Computed values

Experimentally, Si3N4 (Fd-3m) has a bulk modulus of 308 GPa (γ). Calculations on γ-Si3N4 with DFT (PBE) yield a compression modulus of 293 GPa.

With MACE-MPA-0 (machine-learned potential), we obtain for MgCd2ZnO4 in P3m1 a compression modulus of 99 GPa.

Calculations on Hg1 Mg1 S4 Zn2 in P3m1, trigonal with DFT (PBE) yield a compression modulus of 60 GPa.

With DFT (PBEsol), we obtain for Al1 La3 in Pm-3m, cubic a compression modulus of 43 GPa.